Calculated properties

transition state in the aqueous cleavage of the Si-H bond of SiH2(CH3)-H (a cluster model of hydrogen-rich SiC or SiCO) by HF, 3 further explicit waters, etchant at 1 mol/L, direct path with no adduct; at this point: Si-F forms, Si-H breaks and 4 H transfers
functional: ωB97M-V/SMD//B3LYP-D4
Si-H Wiberg bond order (bond to the leaving group): 0.64
intrinsic atomic orbital charge on the central Si: 0.96 e
intrinsic atomic orbital charge on the leaving H: -0.32 e
Si-F Wiberg bond order (forming bond): 0.33

second transition state in the aqueous cleavage of the Si-H bond of SiH(SiH3)(OH)-H (a cluster model of silicon) by OH⁻, 3 further explicit waters, etchant at 1 mol/L, associative path; at this point: Si-H breaks
functional: ωB97M-V/SMD//B3LYP-D4
Si-H Wiberg bond order (bond to the leaving group): 0.23
intrinsic atomic orbital charge on the central Si: 1.14 e
intrinsic atomic orbital charge on the leaving H: -0.43 e